{"formula": "2×2 In adatom structure of clean InN(000-1)", "case": "reaction Ga(CH3)3(g) → Ga(CH3)2* + CH3* (dissociative adsorption; Ga(CH3)2 goes to the N rest atom and CH3 to the In adatom) at an adatom and the nearest rest atom (bare In and bare N), 1.30 nm² cell", "xc": "r2SCAN+rVV10", "Ga-N bond length of the newly formed bond in the product [angstrom]": 1.87, "C-In bond length of the newly formed bond in the product [angstrom]": 2.15}